Calculated properties

compound & symmetry & system & method & remark & result & experimental value \\
\hline
trigonal AuCuSn$_2$(10$\bar{1}$0) & P$\bar{3}$m1 & film thickness 7.5 Å & PET-MAD-S 1.6 (machine-learned potential) & - & surface energy 0.78 J/m² & - \\
β-Na$_3$SbS$_4$(001) & - & film thickness 10.7 Å & HSE06@PBE & - & calculated smallest direct gap 3.161 eV & - \\
tetragonal Pb$_2$ZnO$_3$ & P4mm & Tl$_{\mathrm{Pb}}$ (site 1 of 4), 12.5% Tl doping & LDA & doubtful & net spin moment of the cell 0.000 μB; largest spin moment on one atom 0.000 μB & - \\
rhombohedral Sn$_2$GeSi(11$\bar{2}$0) & R3m & slab thickness 4.3 Å, H-passivated & HSEsol & - & electron affinity 2.99 eV & - \\
rhombohedral Li$_2$TaNbO$_6$ & R$\bar{3}$ & - & MACE-MPA-0 (machine-learned potential) & - & volume 11.0 Å³ per atom & - \\
hexagonal CaGa$_2$(10$\bar{1}$0) & P6$_3$/mmc & film thickness 15.3 Å & r2SCAN & - & density of states within about 0.2 eV of the Fermi level 0.440 states/eV per atom & - \\
HfSTe & P-6m2 & Sb substituting for S, 1 in 8 & r2SCAN+rVV10 & doubtful: it includes the strain energy of another functional's geometry & substitution energy 2.14 eV & - \\
hexagonal TiP & P6$_3$/mmc & - & PET-OMat-S (machine-learned potential) & - & energy of formation -1.20 eV per atom & formation enthalpy -283 kJ/mol, or -1.47 eV/atom (hexagonal, 298 K) \\